At the PBEsol ΔSCF on r2SCAN+rVV10 geometries level, a C atom (in C4H10BO2; bonded to 2 H, O and C; one of 2 alike) of the adsorbed product of the step O-H* + B(OEt)3 → O-B(OEt)2* + EtOH on hydroxylated α-cristobalite SiO$_2$(101) (single silanols, 4.9 OH/nm²) (adsorbed at an areal density of 0.61/nm²) (remark: not checked against measurements; the product may have lower forms) shows a core-level C 1s binding-energy shift (relative to C bonded to 2 H, O and C in gaseous B(OEt)3) of -0.13 eV.
According to r²SCAN, a Si dangling bond (backed by two Si and one Ge, a model of the Pb1 centre) near the interface of SiO2 on Si0.5Ge0.5(001) strained to Si (1.0 Å into the Si0.5Ge0.5 from interface 1, total charge -1, reaction: Si-H + H in a bond of the channel → bare Si + H2) (remark: one path at one site in one model; the bonds that change differ from those named; the products have a lower arrangement; only H's modes are counted; the same calculation in HSE06 missed its lab check) has a zero-point correction to the forward barrier (with hydrogen) of -0.133 eV, a zero-point correction to the forward barrier (with deuterium) of -0.094 eV, a zero-point correction to the reverse barrier (with hydrogen) of -0.064 eV, a zero-point correction to the reverse barrier (with deuterium) of -0.045 eV, a zero-point correction to the reaction energy (with hydrogen) of -0.069 eV and a zero-point correction to the reaction energy (with deuterium) of -0.049 eV.